DFT results

With r2SCAN ΔSCF on r2SCAN+rVV10 geometries, we obtain for an O atom (bonded to O, and to N of the surface) of intact adsorbed O3 on aminated monoclinic HfO2(001) (bridging NH2: 3.8 nm⁻², bridging OH: 3.8 nm⁻²) (adsorption density 0.95 nm⁻²) (remark: not checked against measurements; the surface is metastable, as it has a lower form; at best metastable, as a reacted form is lower; a bond of the surface opens; less sure, as electrons probably drifted into a level that the hole pulls down) an O 1s core-level shift with respect to O bound to another O in gaseous O3 of -3.25 eV and a final-state contribution to the O 1s core-level shift relative to O bonded to O in gas-phase O3 of -2.30 eV.